{"compound": "CuEuGa2", "space_group": "Cmcm", "method": "r2SCAN meta-GGA", "isotropic Poisson ratio (VRH)": 0.279, "aggregate compressional wave velocity VP [km s⁻¹]": 3.728, "vt (polycrystal) [km s⁻¹]": 2.063, "ΘD (elastic) [K]": 253.7}
{"compound": "A15 SiW3", "space_group": "Pm-3n", "method": "r2SCAN meta-GGA", "isotropic Poisson ratio (VRH)": 0.278, "aggregate compressional wave velocity VP [km s⁻¹]": 5.578, "vt (polycrystal) [km s⁻¹]": 3.094, "ΘD (elastic) [K]": 417.7}
{"compound": "GdO6Sc2Y", "space_group": "Pmn2_1", "method": "HISS", "isotropic Poisson ratio (VRH)": 0.282, "aggregate compressional wave velocity VP [km s⁻¹]": 7.309, "vt (polycrystal) [km s⁻¹]": 4.027, "ΘD (elastic) [K]": 579.3}
{"compound": "cubic perovskite GeO3Pb", "method": "vdW-DF3-opt2", "isotropic Poisson ratio (VRH)": 0.238, "aggregate compressional wave velocity VP [km s⁻¹]": 5.758, "vt (polycrystal) [km s⁻¹]": 3.377, "ΘD (elastic) [K]": 492.9}
{"compound": "Cs2F6IrK", "space_group": "Fm-3m", "method": "BLYP", "isotropic Poisson ratio (VRH)": 0.296, "aggregate compressional wave velocity VP [km s⁻¹]": 3.323, "vt (polycrystal) [km s⁻¹]": 1.788, "ΘD (elastic) [K]": 217.8}
{"compound": "rocksalt SSr", "method": "r2SCAN meta-GGA", "isotropic Poisson ratio (VRH)": 0.226, "aggregate compressional wave velocity VP [km s⁻¹]": 5.249, "vt (polycrystal) [km s⁻¹]": 3.123, "ΘD (elastic) [K]": 340.7}
{"compound": "Mo4CoGaSe8", "space_group": "F-43m", "method": "PET-OMat-S (machine-learned potential)", "isotropic Poisson ratio (VRH)": 0.323, "aggregate compressional wave velocity VP [km s⁻¹]": 4.712, "vt (polycrystal) [km s⁻¹]": 2.410, "ΘD (elastic) [K]": 294.0}
{"compound": "Zn6GeO8", "space_group": "Fm-3m", "method": "MACE-MPA-0 (machine-learned potential)", "isotropic Poisson ratio (VRH)": 0.341, "aggregate compressional wave velocity VP [km s⁻¹]": 6.014, "vt (polycrystal) [km s⁻¹]": 2.954, "ΘD (elastic) [K]": 447.5}
{"compound": "Ag2BiHg6O12Sb", "space_group": "R-3", "method": "DFT (PBEsol)", "remark": "doubtful: two programs disagree under PBEsol", "isotropic Poisson ratio (VRH)": 0.357, "vt (polycrystal) [km s⁻¹]": 1.352, "ΘD (elastic) [K]": 181.4}
{"compound": "AgS8V4", "space_group": "I-4m2", "method": "DFT (PBEsol)", "isotropic Poisson ratio (VRH)": 0.399, "aggregate compressional wave velocity VP [km s⁻¹]": 5.063, "vt (polycrystal) [km s⁻¹]": 2.078, "ΘD (elastic) [K]": 273.0}
{"compound": "F6K2NaZn", "space_group": "Fm-3m", "method": "DFT (PBEsol)", "isotropic Poisson ratio (VRH)": 0.309, "aggregate compressional wave velocity VP [km s⁻¹]": 4.658, "vt (polycrystal) [km s⁻¹]": 2.450, "ΘD (elastic) [K]": 336.4}
{"compound": "CoNiPt2", "space_group": "Pmm2", "method": "DFT (PBEsol)", "isotropic Poisson ratio (VRH)": 0.327, "aggregate compressional wave velocity VP [km s⁻¹]": 4.876, "vt (polycrystal) [km s⁻¹]": 2.470, "ΘD (elastic) [K]": 350.8}
{"compound": "AsNp4P3", "space_group": "Im-3m", "method": "DFT (PBEsol)", "isotropic Poisson ratio (VRH)": 0.382, "aggregate compressional wave velocity VP [km s⁻¹]": 3.534, "vt (polycrystal) [km s⁻¹]": 1.547, "ΘD (elastic) [K]": 195.3}
{"compound": "cubic double perovskite CrNbO6Sr2", "method": "DFT (PBEsol)", "remark": "not the ground state", "isotropic Poisson ratio (VRH)": 0.256, "aggregate compressional wave velocity VP [km s⁻¹]": 7.506, "vt (polycrystal) [km s⁻¹]": 4.299, "ΘD (elastic) [K]": 620.1}
{"compound": "H6Rb3Rh", "space_group": "Fm-3m", "method": "DFT (PBEsol)", "isotropic Poisson ratio (VRH)": 0.248, "aggregate compressional wave velocity VP [km s⁻¹]": 3.475, "vt (polycrystal) [km s⁻¹]": 2.011, "ΘD (elastic) [K]": 264.1}
{"compound": "CSnTi3", "space_group": "Pm-3m", "method": "DFT (PBEsol)", "isotropic Poisson ratio (VRH)": 0.378, "aggregate compressional wave velocity VP [km s⁻¹]": 5.968, "vt (polycrystal) [km s⁻¹]": 2.643, "ΘD (elastic) [K]": 361.9}